Computed values

ωB97M-V/SMD//B3LYP-D4 run on Al silicate Al-O scission by OH⁻ (Al(OH)₂(H₂O)-OSi(OH)₃ cluster, aqueous phase), with 3 extra water molecules treated explicitly, 1 mol L⁻¹ etchant, via hydrolysis (remark: this method missed its lab check; the metal has fewer neighbors than in many solids, so may react far more easily than its film; the metal may hold too few waters; ωB97M-V's barriers on metals are below measured ones; forms with a further bridge, which can be much lower, were left out) finished: gas-phase electronic contribution to the activation free energy at 25 °C = 70.6 kJ/mol, implicit solvation contribution to the free energy barrier at 25 °C = -14.5 kJ/mol, ZPE correction to the activation free energy at 25 °C = -5.4 kJ/mol, finite-temperature enthalpy correction to the Gibbs free energy barrier (without ZPVE) at 25 °C = -1.3 kJ/mol, -TΔS term in the Gibbs free energy barrier at 25 °C = 2.9 kJ/mol
transition-state theory on r2SCAN+rVV10 with PBEsol's prefactor run on Cl adatom on Ir(110) (remark: this method missed its lab check on barriers; the program warned about an electronic state; the slab's magnetism may be an artefact) finished: rate constant k_hop(25 °C) per path, easiest direction = 7.5e+07 s⁻¹, rate constant k_hop(100 °C) per path, easiest direction = 8e+08 s⁻¹, rate constant k_hop(250 °C) per path, easiest direction = 1.2e+10 s⁻¹, rate constant k_hop(400 °C) per path, easiest direction = 5.3e+10 s⁻¹
DD-PBE0 on HSE06 geometries run on ordered Hf₀.₅Zr₀.₅O₂ (Pc), C replacing O neighboring C replacing O (CO–CO), polar orthorhombic phase, Hf and Zr in alternate (001) planes, charge +1, spin 1/2, on the O site with 2 Hf and 2 Zr at a mean 2.19 Å and the O site with 2 Hf and 2 Zr at a mean 2.19 Å, about C1 symmetry, nucleus: Zr with 5 O at 2.04 to 2.25 Å and 2 C at 2.24 to 2.27 Å, 2.24 Å from the atom with the most spin (remark: hardly checked against measurements for such a metal; this charge is never the stable one; the orbital term is left out, and may be large; the isotropic part lacks core polarization) finished: axial hyperfine parameter b of ⁹¹Zr (defined by A∥ = a + 2b) = -9.75 MHz
r2SCAN run on polar orthorhombic (Pca21) HfO₂ with Ti on 12.5% of the cation sites, 0% biaxially strained (111) film, disorder represented by a single Hf₂₈Ti₄O₆₄ SQS, concerted polarization flip, polar and spacer layers exchanging roles (remark: the same calculation in r2SCAN+rVV10 missed its lab check; real films switch at far lower fields) finished: theoretical intrinsic coercivity from the steepest slope of the polarization-reversal path, forward = 6.7 MV/cm, Ec,int from the path's maximum slope, backward direction = 6.3 MV/cm
r2SCAN run on cubic ordered AlSb₀.₁₂₅As₀.₈₇₅ (F-43m), Co replacing Al (CoAl), ordered-alloy host, Wyckoff position 16e, coordinated by 3 As and 1 Sb (mean bond length 2.49 Å) finished: net atomic charge of Co from Bader analysis, defect charge state 0 = 0.42 e, net atomic charge of Co from Bader analysis, defect charge state -1 = 0.49 e
r2SCAN run on tetragonal Ta₄N₃ (I4/mmm), one C atom captured by the N monovacancy, energetically preferred inequivalent N site, C surrounded by 6 Ta, with vacancy formation, μ(C) set by CH₄ giving off H₂, removed N relative to the element (remark: not checked against measurements) finished: solution energy without ZPE correction = 2.21 eV, heat of solution with zero-point correction = 1.67 eV
DD-PBE0 on HSE06 geometries run on baddeleyite-type HfO₂, Si replacing Hf neighboring F replacing O (SiHf–FO), charge 0, spin 1/2, on the O site with 3 Hf at a mean 2.08 Å, about C1 symmetry, nucleus: O with 1 Si at 1.68 Å and 2 Hf at 2.10 to 2.18 Å, 1.68 Å from the atom with the most spin finished: a_iso(¹⁷O) = -46.8 MHz, ¹⁷O dipolar hyperfine coupling T (A∥ = a_iso + 2T) = -7.97 MHz, quadrupolar coupling constant χ of oxygen-17 = -3.12 MHz, local spin population from Voronoi analysis = 0.049 electrons
HSE06 on r2SCAN geometries run on a-InGaO (In:Ga = 1:2), H atom (neighbours In at 1.87 Å (which has 5 O), In at 1.96 Å (6 O); nearest O at 2.39 and 2.44 Å) at an O vacancy with one H 2.5 Å away (charge 0; as H on metal; the missing O was bonded to 1 In and 3 Ga; the metals nearest to the vacant site are Ga at 1.8 Å, Ga at 2.0 Å, Ga at 2.3 Å, In at 2.6 Å and Ga at 3.2 Å) (remark: a learned potential made the glass; this form is never the stable one in HSE06) finished: s-projected atomic spin population (PAW sphere) = 0.011 electrons
rev-vdW-DF2//r2SCAN+rVV10 run on β-phase Si₃N₄(10-10) with 4.5 NH₂ and 4.5 NH per nm² and 0.8 HF per nm² adsorbed on it, surface area of 1.32 nm² per cell finished: modification-induced vacuum level shift, measured against the potential deep inside the slab = -0.12 eV
DD-r2SCAN run on alpha-Al₂O₃, Sn replacing Al (SnAl), total spin moment of 0 μB in the +1 charge state and 1 μB in the 0 charge state (remark: one charge is never the lowest (negative U); such barriers missed their lab check, and real ones can be far lower) finished: Marcus barrier height for electron trapping at the defect with charge +1 = 0.13 eV
RPBE run on Ti at the Σ19 (331)[1-10] symmetric tilt grain boundary in fcc Al, one solute atom per 0.87 nm² (remark: only its sign in r2SCAN was checked against measurements; may depend on the cell's size) finished: ΔW_sep per solute atom (Rice-Wang), solute at the most stable site of either fracture surface, negative for embrittlement = 0.01 eV
PBEsol run on cubic Ni (Fm-3m), Si-vacancy complex (VNi–SiNi), at the lowest point of the migration energy curve finished: solute local moment = -0.1 μ_B, difference in total spin moment between the defective and perfect supercells, M(defect) − M(perfect) = -3.2 μ_B
HSE06 on r2SCAN+rVV10 geometries run on Pbcn-phase HfO₂ with La and V substituting 3.12% and 3.12% of the cations, respectively, zero external stress, random alloy modelled by one Hf₃₀LaVO₆₄ SQS (remark: not checked against measurements) finished: computed Eg (counting any defect levels) = 3.6 eV
r2SCAN-D4//ωB97X-D3(BJ) run on product complex of the gas-phase ligand exchange Cu(iPr-amd) + AlI3 → CuI + Al(iPr-amd)I2, singlet; iPr-amd: N,N'-diisopropylacetamidinate (remark: not checked against measurements) finished: H_rel (298 K, separated reactants as zero) = -351.7 kJ/mol
TASK run on O vacancy near the interface of amorphous Al₂O₃ on monolayer WSe₂, 4.3 Å from interface 2 in a-Al₂O₃, coordinated by 3 Al (remark: one site in one model; a metastable level in HSE06; the same calculation in HSE06 missed its lab check) finished: energy separation from the monolayer WSe₂ VBM up to the (+1/0) transition level = 1.44 eV
ωB97M-V//ωB97X-D3(BJ) run on gas-phase dissociation ZrCl3(dmae) → ZrCl2(dmae) + Cl, dmae: 2-dimethylaminoethoxo (remark: not checked against measurements) finished: BDE at 0 K = 4.94 eV